Q: What does rVV10 give for trigonal PoBiBr [P3m1, #156]?
A: The C13 is 20.29 GPa, the C33 is 36.95 GPa, the C44 is 15.96 GPa and the Poisson's ratio ν_H in the Hill approximation is 0.290.

Task: estimate the DFT (PBEsol) result for the (10-10) surface of hexagonal NbV₂ [P6₃/mmc, #194] (8.7-Å-thick slab).
Answer: surface energy γ 2.81 J m⁻²

Task: estimate the DFT-LDA result for the (10-10) surface of Y6Ga2Al [P-62m] (20.2 Å film).
Answer: work function Φ 3.03 eV

Task: estimate the HSE06 hybrid DFT result for the (11-20) surface of alpha-sodium cobalt oxide (5.8-Å-thick slab) (remark: doubtful).
Answer: ionisation energy 5.87 eV

Task: estimate the WC result for BaLaZr2N5 [P4/mmm].
Answer: N(E) within ~0.4 eV of E_F 0.574 states/eV per atom

Task: estimate the HSE06 hybrid DFT result for a (110) surface slab of MnAu₈Cu₂ (thickness t ≈ 8 Å (ordered-cell indices)).
Answer: N(E) within ~0.2 eV of E_F 0.263 states/eV per atom, degree of spin polarisation around E_F -3.10 % and largest on-site spin moment 4.521 μB

Task: estimate the PET-MAD-S 1.6 (machine-learned potential) result for hexagonal Ba₆GaBiSb [P-6, #174].
Answer: ΔH_f -0.85 eV/atom

Task: estimate the r2SCAN meta-GGA result for palladium incorporated on the platinum sublattice (site 1 of 2) in tetragonal NbPt₃ [I4/mmm, #139] (with 6.67% palladium).
Answer: a 3.940 Å, cell length c 8.042 Å, mean dopant–neighbour distance over the 12 closest atoms 2.801 Å and relative variation of the volume per atom -0.192 %

Task: estimate the r²SCAN+SOC result for arsenic incorporated on the platinum sublattice in trigonal Pt₂Al₃ [P-3m1, #164] (1 out of 18).
Answer: N(E) within ~0.4 eV of E_F 0.218 states/eV per atom

Q: What does DD-RSH-CAM give for antimony incorporated on the tellurium sublattice (next to 1 Ag and 2 In) in tetragonal AgIn₄AlTe₈ [P-42m, #111] (1 out of 16)?
A: The largest on-site spin moment is 0.343 μB.

Q: What does r2SCAN meta-GGA give for rhombohedral ordered Al₀.₇₅Ga₀.₂₅Sb₀.₂₅As₀.₇₅ [R3m, #160]?
A: The calculated density is 4.229 g/cm³, the mean distance to the closest neighbouring atom is 2.495 Å, the a is 8.207 Å, the cell length c is 10.04 Å, the average nearest-neighbor distance around Sb (CN = 4) is 2.603 Å and the average nearest-neighbor distance around As (CN = 4) is 2.483 Å.

Task: estimate the DFT (PBEsol) result for U4N4I3Cl [I4mm].
Answer: largest on-site spin moment 1.948 μB